reaction Sc(Me-amd)3(g) + 3 Al(C2H5)3(g) → Al3Sc(s) + 3 CH3CHNCH3(g) + 9 C2H4(g) + 3 HCN(g) + 6 H2(g), Me-amd: N,N'-dimethylacetamidinate by r2SCAN+rVV10//rev-vdW-DF2 (remark: this method missed its lab check, putting depositions too far uphill) → reaction free energy ΔG(T = 400 °C, pi = 1 bar for each gas) 0.30 eV